First-principles data

| Formula | Symmetry | System | Theory | Result |
|---|---|---|---|---|
| Ag3NpCl7 | Cm | - | r2SCAN+U | average volume per atom 28.8 Å^3/atom |
| Tl2Cu2NpS4 | C2/m | 237Np Mössbauer spectrum | r2SCAN | chemical isomer shift of neptunium with respect to NpAl2 1 mm/s |
| Br8 Fe2 Pd1 | #12 | - | r2SCAN+U+rVV10 | iron electric field gradient (Vzz) 6.64 ×10²¹ V/m²; asymmetry parameter η of the Fe EFG tensor 0.72 |
| Cu2 F6 Rh1 | #58 | - | r2SCAN+U | average QTAIM charge of Cu 1.18 e; average QTAIM charge of Rh 1.64 e; average QTAIM charge of F -0.67 e |